Q: What does PBEsol give for Ga_Sn (4-fold site) in Sn2Si3C2Ge3 (space group Cm) (1 in 6)?
A: The density of states within about 0.4 eV of the Fermi level is 0.169 states/eV per atom.

Task: estimate the PET-OMat-S (machine-learned potential) result for a rock-salt aluminium nitride(001) slab (12.2 Å film).
Answer: surface energy 1.3 J/m²

Q: What does PBEsol give for a TiHfCN(110) slab (space group P4/mmm) (9.0 Å film)?
A: The work function is 3.3 eV.

Task: estimate the PBE result for In substituting for Al (site 1 of 2) in D022 HfAl3 (space group I4/mmm) (1 in 27).
Answer: density of states within about 0.4 eV of the Fermi level 0.336 states/eV per atom